Within revPBE, trigonal Ga2 In1 P2 Sb1(11-20) (P3m1, trigonal) (film 6.1 angstroms in thickness) is found to have an ionization energy of 4.8 eV.

Within DFT-PBEsol, trigonal As3 In6 P2 Sb1(10-10) (P31m, trigonal) (film 12.9 angstroms in thickness) is found to have an ionization energy of 5.0 eV.

orthorhombic Cr1 O4 Ta1(100) (Pmn21, orthorhombic) (film 9.1 angstroms in thickness) was studied in DFT-PBEsol, where its ionization energy equals 5.0 eV.

Within r2SCAN+D3(BJ), the (110) surface of ThGeO4 (I41/amd) (12.8 Å film) is found to have an ionization energy of 7.3 eV.

Within DFT (r2SCAN), Al1 N1(11-20) (film 4.7 angstroms in thickness) is found to have an ionization energy of 5.6 eV. When Al1 N1 (P63mc) is measured, the ionisation energy is 9.5 eV (air-exposed epitaxial film, unchanged after sputter and anneal, synchrotron ARUPS).

orthorhombic Al1 As1 Ga1 P1(010) (Pmc21, orthorhombic) (film 20.4 angstroms in thickness) was studied in HSE06@PBE, where its ionization energy equals 5.6 eV.

A two-dimensional (2D) nanosheet of rhombohedral Sb2 Te3 (R-3m, rhombohedral) (layer number N = 1) was studied in r2SCAN+rVV10, where its ionization energy equals 5.0 eV.

Within hybrid DFT (HSE06), orthorhombic Br3 Cl3 Cs2 Ga2(110) (Fmm2, orthorhombic) (film 7.5 angstroms in thickness) is found to have an ionization energy of 6.2 eV.